Computed values

## TiN(111) covered by 2/3 ML O + 1/3 ML OH, both on the N sites that continue the bulk lattice, O atom (in C5H14AlO; bonded to H, C and Al; donating an H bond to O) of reacted AlMe2(OiPr) (turned into C5H14AlO (with H from the slab, on O)), adsorbate coverage of 1.08 per nm²
r2SCAN ΔSCF on r2SCAN+rVV10 geometries results
remark: its lab check passed, but had no case like this; an idealized termination; other products may be lower; the hole is probably overscreened in this small cell
oxygen 1s electron binding energy below the Fermi level after calibration against a single experimental peak: 533.69 eV

## bare monoclinic HfO2(-111), surface O atom (bonded to 2 Hf, and to Si of the adsorbate; 0.1 Å above the adsorbate-free surface's top heavy atom) beside reacted trisilylamine (split into SiH3 (on O) and H6NSi2 (on Hf)), coverage 0.76 per nm²
HSE06 ΔSCF on r2SCAN+rVV10 geometries results
remark: its lab check passed, but had no case like this; other products may be lower
oxygen 1s ionisation energy referred to the adsorbate-free surface's vacuum level after calibration against a single measured line: 536.60 eV
oxygen 1s core-electron binding energy shift (ΔCEBE) from the same level in the substrate: 1.11 eV

## GaAs(110) with one OH adsorbed at each top-layer Ga site and one H at each top-layer As site, surface O atom (bonded to Ga, and to Hf of the adsorbate; level with the adsorbate-free surface's top heavy atom) beside the adsorbed product of the step O-H* + HfCl4 → O-HfCl3* + HCl, adsorbate coverage of 0.74 per nm²
r2SCAN ΔSCF on r2SCAN+rVV10 geometries results
remark: its lab check passed, but had no case like this; the surface is metastable, as it has a lower form; the product may have lower forms
oxygen 1s ionisation energy referred to the adsorbate-free surface's vacuum level after calibration against a single measured line: 534.81 eV

## (101)-oriented α-cristobalite SiO2 with a single-silanol surface concentration of 4.9 × 10¹⁴ cm⁻², surface O atom (bonded to H and Si, and to Hf of the adsorbate; level with the adsorbate-free surface's top heavy atom) beside the adsorbed product of the step O-Hf(OMe)3* + H2S → O-Hf(OMe)2(SH)* + MeOH (earlier: Hf(OMe)4 monomer binds at O-H and loses OMe as MeOH), adsorbate coverage of 0.61 per nm²
PBEsol ΔSCF on r2SCAN+rVV10 geometries results
remark: its lab check passed, but had no case like this; the product may have lower forms
oxygen 1s ionisation energy referred to the adsorbate-free surface's vacuum level after calibration against a single measured line: 539.27 eV
oxygen 1s core-electron binding energy shift (ΔCEBE) from the same level in the substrate: 1.33 eV